Computed values

[r2SCAN+D3(BJ)] orthorhombic AlB2N3 (Cmc21, #36), at 8 GPa: volume = 7 Å³ per atom
[PET-OMat-S (machine-learned potential)] orthorhombic Na2PbI4 (Cmmm, #65): volume = 41 Å³ per atom